| compound | space group | system | method | remark | result |
|---|---|---|---|---|---|
| HfZrO4 | Pc | F_O–La_Zr center, ordered alloy, ground-state structure in each charge state | DD-r²SCAN | not checked against measurements | relaxation volume (charge 0) 13.1 Å³; slope of the formation energy with tensile biaxial strain in the (001) plane (charge 0) -252 meV/%; slope of the formation energy with tensile strain under uniaxial stress along [100] (charge 0) -73 meV/% |
| gaseous HfCl2I | - | name: dichloroiodohafnium | G0W0@ωB97X-D3(BJ)//ωB97X-D3(BJ) | not checked against measurements | binding energy of occupied level 1 (counted from the highest, with levels of like energy grouped) 7.9 eV; binding energy of occupied level 2 (counted from the highest, with levels of like energy grouped) 10.5 eV; binding energy of occupied level 3 (counted from the highest, with levels of like energy grouped) 11.5 eV; binding energy of occupied level 4 (counted from the highest, with levels of like energy grouped) 12.4 eV; binding energy of occupied level 5 (counted from the highest, with levels of like energy grouped) 12.7 eV; binding energy of occupied level 6 (counted from the highest, with levels of like energy grouped) 13.2 eV |
| otherwise H-covered Si(001)-2×1 | - | band of the symmetric Ge-H stretch of GeH2 bonded to two Ge (one mode per cell) at the reacting site after the step Ge2H6(g) → Ge2H5* + H* (at the two atoms of one dimer (bare Si and bare Ge)), 2.4 nm² cell | r²SCAN+rVV10 | the product may have lower forms | mean length of the stretching bonds 1.534 Å; Cartesian force constant between the bond's two atoms (along the bond) 15.5 eV/Å² |
| MgZnSe2 | P-4m2 | Mn_Mg, ordered phase of the alloy, optimal growth conditions for incorporation, chemical potentials of -1.79 eV (Mn) and -2.75 eV (Mg) relative to their elemental references | r²SCAN+rVV10 with HSE06 band edges | not checked against measurements | formation energy with Fermi level at valence band top (charge +1) -0.31 eV; formation energy with Fermi level at valence band top (charge 0) 0.02 eV; formation energy with Fermi level in mid gap 0.02 eV |
| alpha-quartz SiO2 | - | F_i, spin-polarized, total moment 0 μB at charge state +1 and 1 μB at charge state 0, not the lowest-energy structure but a metastable one at charge state +1 | HSE06 | the same atoms are lower as another defect; such values missed their lab check | relaxation energy (charge 0, from the geometry of charge +1) 5.43 eV |
| indium zinc oxide (amorphous, 5 In per 1 Zn) | - | O atom (neighbours Zn at 2.03 Å (which has 4 O), In at 2.12 Å (5 O), In at 2.20 Å (6 O), In at 2.38 Å (5 O); 3.1 Å from the defect) at an O vacancy holding one H (charge +1; as H on metal; the missing O was bonded to 3 In; nearest metals In at 1.9 Å, In at 2.0 Å, In at 2.1 Å, In at 3.6 Å and In at 3.7 Å) | HSE06 on r²SCAN geometries | such values missed their lab check; a learned potential made the glass | quadrupole coupling C_Q of ¹⁷O 1.23 MHz; field-gradient asymmetry η 0.54 |
| amorphous phase of In-Ga-Zn-O with 2:1:2 cation stoichiometry | - | Zn atom (bonded to 4 O; 3.40 Å from the defect) at interstitial H (charge -1; as H on metal; nearest metals Ga at 1.6 Å, Ga at 1.9 Å, Zn at 3.1 Å, In at 3.1 Å and Ga at 3.4 Å) | r2SCAN | such values missed their lab check; a learned potential made the glass; usually not the lowest form at this charge; includes a lasting rearrangement of the glass | quadrupole coupling C_Q of ⁶⁷Zn 34.5 MHz; field-gradient asymmetry η 0.20 |
| Si on Ga's site near the interface of amorphous SiO2 on amorphous InGaZnO4 | - | 0.7 Å into the amorphous InGaZnO4 from interface 2, at a site bonded to 4 O, Fermi level at the VBM of amorphous InGaZnO4, against Si and α-Ga | r2SCAN | one site in one model; not checked against measurements | formation energy (charge +1) -3.56 eV |
| O vacancy with 2 N in place of 2 O beside it near the interface of Al2O3 on As-terminated In0.5Ga0.5As(001) | - | a-Al2O3, 1.0 Å from interface 1 = upper As-terminated In0.5Ga0.5As(001) surface in contact with Al2O3 | HSE06 | one site in one model; a metastable level; includes a wider rearrangement of the stack; this method missed its lab check | transition level above valence band of In0.5Ga0.5As (-1/-2) 0.06 eV |
| indium gallium oxide (amorphous, 1 In per 5 Ga) | - | Ga atom (bonded to 5 O; 2.95 Å from the defect) at an O vacancy holding two H (charge +2; as one H on metal and a hydroxyl; the missing O was bonded to 1 In and 2 Ga; nearest metals Ga at 1.8 Å, Ga at 1.9 Å, In at 2.5 Å, Ga at 3.2 Å and Ga at 3.6 Å) | r2SCAN | not checked against measurements; a learned potential made the glass; without the cell's charged background, about 0.2 eV higher per unit of positive charge; with the core hole its sign may differ | initial-state Ga 1s binding-energy shift (relative to its element's mean in the defect-free film) -0.26 eV; initial-state Ga 1s binding-energy shift (relative to the same atom without the defect) 0.22 eV |
| hydroxyl-covered α-Al2O3(0001) surface bearing 15.3 bridging OH groups nm⁻² | - | reaction O-AlBr2* + H2O → O-AlBr(OH)* + HBr (co-reactant's ligand exchange; following O-H* + AlBr3 → O-AlBr2* + HBr; the grafted Al is bonded to one O and two OH of the surface), 1.37 nm² supercell | RPBE//r²SCAN+rVV10 | r2SCAN+rVV10 missed its lab check on barriers; a lower path may exist; other bonds change too; the saddle may be that of another motion | overall barrier (largest rise from any state to a later one, desorption included) 0.43 eV |
| reaction AlH3(N(CH3)3)* → AlH3* + N(CH3)3* on Al/Co-terminated CoAl(110) precovered with 17.6 Co per nm² | - | supercell area of 0.91 nm² | harmonic transition-state theory on RPBE//rev-vdW-DF2 | may include the slab's own magnetism; an adsorbed state may be short-lived; it may split as it lands; the barrier may be far too high, as the path may not begin at the reactant's lowest pose; the path may rise further; only an estimate, as no saddle converged; may be too fast, as any rise to the separated fragments isn't counted; further bonds break past the saddle | log10 of the forward rate constant in s⁻¹ (200 °C) -24.4; log10 of the forward rate constant in s⁻¹ (300 °C) -18.0; log10 of the forward rate constant in s⁻¹ (400 °C) -13.5 |
| isolated Hf adatom at the A step of stepped Ag(111) (square microfacet) | - | - | RPBE | the same calculation in r2SCAN+rVV10 missed its lab check on barriers; the adatom is metastable, as it's lower once it enters or rearranges the surface | hopping barrier on the upper terrace 0.069 eV; hopping barrier along the step's foot 0.385 eV; barrier for descending the step by a hop, from its upper edge 0.793 eV; Ehrlich-Schwoebel barrier by a hop (descent saddle less terrace saddle) 0.724 eV; barrier for descending the step by exchange, from its upper edge 0.142 eV; Ehrlich-Schwoebel barrier by exchange (descent saddle less terrace saddle) 0.074 eV |
| monoclinic HfO2 | P21/c | Si_Hf–W_Hf center, most stable configuration of each charge state | r2SCAN | the supercell may bias an open shell's anisotropy; not checked against measurements | slope of the formation energy with tensile biaxial strain in the (001) plane (charge +1, Fermi level at the valence band top) 161 meV/%; slope of the formation energy with tensile strain under uniaxial stress along [100] (charge +1, Fermi level at the valence band top) 18 meV/% |
| ZnO | - | v_O–v_Zn center, net spin moment: 1 μB for charge +1, 0 μB for charge 0 | HISS | such barriers missed their lab check, and real ones can be far lower | classical capture barrier from the configuration-coordinate curves (electron capture at charge +1) 0.40 eV; Marcus capture barrier (electron capture at charge +1) 0.55 eV; classical capture barrier from the configuration-coordinate curves (hole capture at charge 0) 0.00 eV; Marcus capture barrier (hole capture at charge 0) 0.00 eV |
| otherwise hydrogen-covered GaN(0001) surface | - | reaction B(C2H5)3(g) + NH2* → NH(B(C2H5)2)* + C2H6(g) (exchange with a surface group; the two bonds swap partners) at a surface Ga atom, θ(H) = 3/4, H adsorbed on a neighbouring Ga atom, in-plane cell area 1.05 nm² | transition-state theory on ωB97M-V//r²SCAN+rVV10 | not checked against measurements; the surface rearranged as it relaxed | log10 of the rate constant of crossing the barrier in s⁻¹ (from an intermediate, 700 °C) 4.8; log10 of the rate constant of crossing the barrier in s⁻¹ (from an intermediate, 900 °C) 6.4; log10 of the rate constant of crossing the barrier in s⁻¹ (from an intermediate, 1100 °C) 7.5 |
| reaction Ru(chd)(CO)2* → Ru(CO)2* + chd* on Al/Ru-terminated RuAl(110) | - | chd: 1,3-cyclohexadiene | rev-vdW-DF2 | this method puts whole depositions too far uphill | reaction energy (each species adsorbed separately) 0.00 eV |
| O vacancy near the monoclinic-HfO2(001)/amorphous-SiO2 interface | - | 0.8 Å into the monoclinic HfO2 from interface 2, total charge 0, reaction: among the atoms of the O vacancy + H2, a step that forms Hf-H | r2SCAN | one path at one site in one model; a more direct path may be much lower; the start was held apart, and is no minimum; a doubtful saddle; no saddle lies above both ends; not checked against measurements | forward barrier 0.00 eV |
| TiTaN2 | I41/amd | H trapped at a vacancy of Ti | PBEsol on rescaled r²SCAN geometries | not checked against measurements; the real crystal is probably full of vacancies, unlike this ideal one | log10 of the vacancies per host atom needed to trap half of the H (100 °C) -19.0; log10 of the vacancies per host atom needed to trap half of the H (400 °C) -10.7; log10 of the vacancies per host atom needed to trap half of the H (800 °C) -6.8 |
| a free-standing (110) film of 6 cation layers cut from rutile (P42/mnm) TiO2 | - | 2×1 cell, bare, doped with 1 Ce for Ti per 38 Å² cell, dopants in the second cation layer | r²SCAN on r²SCAN+rVV10 geometries | not checked against measurements | solution energy (taking up fluorite CeO2 and giving off rutile TiO2) 2.066 eV per Ce; change on doping in the vacuum-level step (face near the dopants minus far face) 0.40 eV |
| GeAsSe | Pnna | Si_i | HSE06 | a lower state may be missing; the guest may have taken a host atom's site; this method missed its lab check | transition level above valence band (0/-2) 1.73 eV; transition level below conduction band (0/-2) 0.56 eV |
| hydroxylated, reconstructed tetragonal SrTiO3(001) with a SrO termination, twofold Sr-bridging OH and lattice OH, after adsorbing 6.6 HCl per nm² | - | 1.21 nm² supercell | RPBE//r²SCAN+rVV10 | a rebuilt layer, which a real surface needn't reach | shift of the vacuum level from the unmodified surface (against the potential deep in the slab) 2.08 eV |
| F⁻-mediated splitting of SiF3-N(CH3)2 (SiCN model cluster) at its Si–N bond under aqueous conditions | - | explicit solvation by 3 further H2O, 1 mol dm⁻³ etchant, by an associative mechanism | r²SCAN-D4/SMD//B3LYP-D4 | this method missed its lab check | Gibbs energy of the reactant complex relative to the separated reactants (25 °C) 35.6 kJ/mol; Gibbs energy of the first intermediate relative to the separated reactants (adduct, 25 °C) -14.4 kJ/mol; Gibbs energy of the second intermediate relative to the separated reactants (adduct, 25 °C) 4.5 kJ/mol; Gibbs energy of the third intermediate relative to the separated reactants (adduct, 25 °C) -80.8 kJ/mol; Gibbs energy of the fourth transition state relative to the separated reactants (Si-N breaks, 25 °C) -44.7 kJ/mol; Gibbs energy of the product complex relative to the separated reactants (25 °C) -86.6 kJ/mol |
| SiH3 adsorbate on the Mo(110) slab with a pre-existing adlayer of 2.3 Cp rings/nm² | - | supercell area of 1.75 nm² | optB88-vdW//rev-vdW-DF2 | the same calculation in rev-vdW-DF2 missed its lab check on clean surfaces | formation energy (against SiH4(g) and H2(g)) -2.10 eV |